First-principles data

At the r2SCAN level, cubic Co5Ti [F-43m] (remark: doubtful) shows an electronic density of states near the Fermi level (within about 0.2 eV) of 0.998 states/eV per atom, a spin polarization near the Fermi level of -57.00 %, a G_Hill of 79.43 GPa, an isotropic Young's modulus in the Voigt–Reuss–Hill (VRH) scheme of 207.4 GPa, an elastic tensor component C11 of 258.5 GPa and an elastic tensor component C12 of 137.3 GPa.

At the LDA level, tetragonal RuO2 [P4_2/mnm] (+3% shear, axes [110] and [001]) shows an electronic density of states near the Fermi level (within about 0.2 eV) of 0.572 states/eV per atom, a strain energy of 3.324 meV/atom and a shear stress σ_s of 3.534 GPa.

According to PBEsol, SnCd4S2Te3 [I4mm] has an electronic density of states near the Fermi level (within about 0.2 eV) of 0.218 states/eV per atom.

According to SCAN+rVV10, β1-AlCu3 ((110) in-plane biaxial strain of +0.75%) has an electronic density of states near the Fermi level (within about 0.2 eV) of 0.253 states/eV per atom, a Fermi-surface average of v_F of 12.24 10⁵ m/s, a strain energy of 0.327 meV/atom and an average in-plane stress (tensile positive) of 2.103 GPa.